DFT results

monoclinic HfO2 (P21/c), Mn on Hf's site, net spin 4 μB at charge +1 and 3 μB at charge 0 | DD-r²SCAN (remark: the spin is unsure; from an extrapolated curve; such values missed their lab check) | Franck–Condon relaxation energy in charge state +1 after a vertical transition from charge state 0: 1.12 eV | Huang–Rhys factor S for relaxation in charge state +1 from the geometry of charge state 0: 33